Calculated properties

At the r2SCAN level, MgPb2S2Se [Immm] (remark: without LO-TO splitting) shows a highest zone-center phonon frequency of 217 cm⁻¹.
At the HISS level, Cu4TiS4 [I-42m] shows a volume of 17.6 Å³ per atom.
At the LDA level, Zn2Ga2Sn2Sb5As [C2] (remark: doubtful: it includes the strain energy of another functional's geometry) shows a formation energy of -0.03 eV per atom.
According to r2SCAN+D4, CsK2TlCl4 [P2/m] has a volume of 34.0 Å³ per atom.
At the SevenNet-l3i5 (machine-learned potential) level, ordered Mg0.5Zn0.5O [C2/c] (remark: without LO-TO splitting) shows a highest zone-center phonon frequency of 661 cm⁻¹.
According to MVS, InGaSe3 [P21/m] has a mean electron effective mass of 0.19 electron masses.
At the MACE-MPA-0 (machine-learned potential) level, CsKAgSb [P2_1/m] (biaxially strained by -3.6% in the (001) plane, cell otherwise fixed) shows an energy relative to the unstrained cell of 11.65 meV/atom and a mean in-plane stress, positive in tension of -1.389 GPa.
According to PBEsol+U, Ba2IrPdO6 [Fm-3m] (remark: not the ground state) has a density of states within about 0.2 eV of the Fermi level of 1.292 states/eV per atom.
At the HSE06 level, CaLa2Ga3 [P4/mmm] (remark: without LO-TO splitting) shows a highest zone-center phonon frequency of 179 cm⁻¹.
According to GW (G0W0 from PBEsol), InGaAl2N4 [P-42m] has a calculated smallest direct gap of 3.092 eV.
According to r2SCAN+rVV10, CrIrSe [Cmcm] has a formation energy of -0.26 eV per atom.
According to MS1, PbCd3Se2S2 [C2] has a mean electron effective mass of 0.83 electron masses.
At the r2SCAN level, Li3TaSe3S [Cm] shows a hole mass (harmonic mean over directions) of 1.394 m_e.
At the PBEsol level, Ga2PAs [P3m1] (+1.12% shear strain between [11-20] and [1-100]) (remark: without LO-TO splitting) shows a highest zone-center phonon frequency of 372 cm⁻¹.
According to HSE06, CdGe3C2 [P3m1] (under 5 GPa pressure) has a volume of 15.9 Å³ per atom.
According to PBEsol, ZrIrGe [P-62m] (remark: without LO-TO splitting) has a highest zone-center phonon frequency of 273 cm⁻¹.
At the r2SCAN level, Y2InSbO7 [Ama2] shows a static dielectric constant of 17.3.
At the PET-OMAD-S (machine-learned potential) level, Sc2ZrN3 [Immm] shows a formation energy of -2.10 eV per atom.
At the r2SCAN level, thorium oxyfluoride [Pmmn] shows a volume of 12.7 Å³ per atom.
At the PET-OMat-S (machine-learned potential) level, RbCuSe [P63/mmc] shows a shear modulus (Hill average) of 19.54 GPa, a Young's modulus (Hill average) of 49.08 GPa, an elastic constant C11 of 84.17 GPa, an elastic constant C12 of 32.01 GPa, an elastic constant C13 of 12.78 GPa and an elastic constant C33 of 42.57 GPa.
At the LDA level, SrHfP2 [R-3m] shows a formation energy of -1.27 eV per atom.
According to HSE06+D3(BJ), SnVS4 [R3m] (at the lattice parameters of SnMoS4) has a net magnetic moment of 0.17 μB per atom.
According to PET-OMAD-S (machine-learned potential), CsAlSi [P-6m2] has an elastic constant C44 of 10.78 GPa, a Poisson's ratio (Hill average) of 0.232, a longitudinal speed of sound in a polycrystal of 4.105 km/s, a transverse speed of sound in a polycrystal of 2.425 km/s and an elastic Debye temperature of 252.8 K.
At the r2SCAN level, LuScV2O8 [I-4] (remark: doubtful) shows a mean electron effective mass of 2.87 electron masses.